Calculations on orthorhombic perovskite ScVO3 (gap: HSE06, wavelength: 589, thickness: 500) with r2SCAN with independent particles and HSE06's gap, where absorption reaches 1 per μm (remark: by direct transitions alone, 0.04 eV above the indirect gap) yield a threshold energy hν for an absorption coefficient of 1 per micron of 2.73 eV. Calculations on Hg2Ta2O7 pyrochlore (gap: HSE06, wavelength: 589, thickness: 500) with r2SCAN with independent particles and HSE06's gap, where absorption reaches 1 per μm (remark: by direct transitions alone, 0.62 eV above the indirect gap) yield a threshold energy hν for an absorption coefficient of 1 per micron of 2.71 eV.